Simulation summary

Calculations on the (100) surface of RbAuI3 (C2/m) (11.7 Å film) with optB88-vdW yield an electron affinity of 4.66 eV.

With PBE+D3(BJ), we obtain for an ultrathin sheet of 1T-Nb<sub>2</sub>CS<sub>2</sub> (#164) (1 layer) a formation energy of -0.94 eV per atom.

With PBEsol, we obtain for a fluorine atom occupying an oxygen lattice site (F<sub>O</sub>) (3-fold site) in TiO<sub>2</sub> (#62) (6.25% F) (remark: doubtful) a net spin moment of the cell of 0.163 μB and a largest spin moment on one atom of 0.022 μB.

With HSE06@PBE, we obtain for a thin (110)-oriented layer of InSb (about 12 Å thick, with As for the outermost Sb) a calculated band gap of 0.87 eV.

With r2SCAN, we obtain for an arsenic atom occupying a selenium lattice site (As<sub>Se</sub>) in NbWS<sub>2</sub>Se<sub>2</sub> (#187) (12.5% As) a density of states within about 0.4 eV of the Fermi level of 0.397 states/eV per atom.

Calculations on Ag<sub>2</sub>Na<sub>3</sub>Cl<sub>5</sub> (010) (#71) (11.0 Å film) with PBE yield an ionization potential of 5.18 eV.

With SevenNet-l3i5 (machine-learned potential), we obtain for a germanium atom occupying an antimony lattice site (Ge<sub>Sb</sub>) in Sb<sub>2</sub>Se<sub>2</sub>Te (#166) (under +3% of biaxial strain in the (0001) plane (on the ordered crystal's own axes), 1 in 14) (remark: doubtful: it includes the strain energy of another functional's geometry) a substitution energy of 0.11 eV.

With PBE, we obtain for a fluorine atom occupying an oxygen lattice site (F<sub>O</sub>) in t-HfO<sub>2</sub> (under -3% of biaxial strain in the (001) plane, 12.5% F) a lattice constant a of 3.481 Å and a mean distance from the doped site to its 2 nearest neighbours of 2.285 Å.

Calculations on the (010) surface of IrPtSi2 (P21/m) (5.3 Å film) with PBEsol yield a surface energy of 2.12 J/m².

Calculations on an ultrathin sheet of PtSnSe<sub>3</sub>S with PBE yield an energy of mixing from SnPtS4 and SnPtSe4 as such sheets of 11.33 meV/atom.

With SevenNet-0 (machine-learned potential), we obtain for ordered Mg<sub>0.5</sub>Zn<sub>0.5</sub>O (#115) a volume of 12.4 Å³ per atom.

With r2SCAN, we obtain for NiRuGeSi (#4) a formation energy of -0.40 eV per atom.

Calculations on a chlorine atom occupying a sulfur lattice site (Cl<sub>S</sub>) (site 1 of 2) in Cd<sub>3</sub>SSe<sub>2</sub> (#8) (1 in 6) with BLYP (remark: doubtful: it includes the strain energy of another functional's geometry) yield a substitution energy of 0.23 eV.

Calculations on FeMnTe<sub>2</sub> (10-10) (#164) (7.2 Å film) with LDA (remark: doubtful: it includes the strain energy of another functional's geometry) yield a surface energy of 0.92 J/m².

Calculations on Li8Na4Hg3Pb (Pm-3m) with PBEsol yield a density of states within about 0.4 eV of the Fermi level of 0.465 states/eV per atom.

With WC, we obtain for B20 MnSi (001) (6.7 Å film) a net magnetic moment of 0.84 μB per atom.

Calculations on a (111) film of Mg3Sc (about 8 Å thick, with Al for the outermost Mg) with PBEsol yield a work function of 3.97 eV.

With MS2, we obtain for Nb<sub>2</sub>ZrCN<sub>2</sub> (#12) a density of states within about 0.4 eV of the Fermi level of 0.364 states/eV per atom.

With PBEsol, we obtain for alpha-CsCl (110) (#221) (17.3 Å film) a calculated band gap of 4.51 eV. Experiment gives bulk CsCl (Pm-3m) a band gap of 8.2 eV.

Calculations on the neutral antimony self-interstitial (Sb<sub>i</sub>) in ScSb<sub>3</sub>Se<sub>4</sub>Te<sub>2</sub> (#8) (30-atom cell) with optB88-vdW yield a calculated gap between filled and empty levels of 0.000 eV.

Calculations on anhydrite (CaSO4) (Cmcm) with PBEsol0 yield a calculated smallest direct gap of 9.242 eV.

Calculations on the (11-20) surface of Y2GaInN4 (R-3m) (6.7 Å film) with PBEsol yield an ionization potential of 3.61 eV.

With rev-vdW-DF2, we obtain for SnSi<sub>5</sub>C<sub>4</sub>Ge<sub>2</sub> (#1) a density of states within about 0.4 eV of the Fermi level of 0.106 states/eV per atom.

With PBEsol, we obtain for ordered Cd<sub>0.75</sub>Hg<sub>0.25</sub>Te (#215) (remark: doubtful) a volume of 34.3 Å³ per atom.